Simulation summary

Crystal	System	Functional	Remark	Result
amorphous HfO2 with 6.7 OH/nm²	reaction GaCl3 → GaCl2* + Cl* at a full inhibitor layer of (dimethylamino)trimethylsilane (bound by SiMe3(NMe2) + H* → SiC3H9* + C2H7N; 2.5 per nm²), 1.19 nm² cell	HSE06-D3(BJ)//r2SCAN+rVV10	not checked against measurements; one patch of a glass that a learned potential made	transition-state energy relative to the separated reactants -0.76 eV; energy barrier with respect to the adsorbed state 1.31 eV; change in transition-state energy on inhibition, inhibited minus uninhibited, most favourable site on each surface 1.06 eV; energy change of reaction from isolated reactants to adsorbed products -0.79 eV
bare W(110)	reaction HfCp(OMe)3 → C8H13HfO3* + H* (by C-H scission; HfCp(OMe)3 = (cyclopentadienyl)trimethoxohafnium) at a full inhibitor layer of aniline (bound by aniline → C6H6N* + ½ H2; 2.7 per nm²), less one molecule per cell,, 1.48 nm² cell	optB88-vdW//r2SCAN+rVV10	not checked against measurements; from a constrained structure, not a true saddle	transition-state energy relative to the separated reactants -0.88 eV; change in transition-state energy on inhibition, inhibited minus uninhibited, most favourable site on each surface 1.56 eV